First-principles data

Formula & Symmetry & Functional & Remark & Computed E$_g$^dir [eV] \\
\hline
AgTaF$_6$ & R-3, No. 148 & HSE06 & - & 5.57 \\
SrPmAlO4 & I4mm & HSE06 & 4f levels left out & 5.14 \\